Simulation summary

compound	symmetry	functional	G<sub>VRH</sub> [GPa]	isotropic Young's modulus in the Voigt–Reuss–Hill (VRH) scheme [GPa]	C<sub>11</sub> [GPa]	C<sub>12</sub> [GPa]	C<sub>13</sub> [GPa]	C<sub>33</sub> [GPa]
CrNi<sub>3</sub>Zn<sub>2</sub>	P4/mmm, tetragonal	PET-OMat-S (machine-learned potential)	74.72	194.8	280.4	74.99	139.5	220.5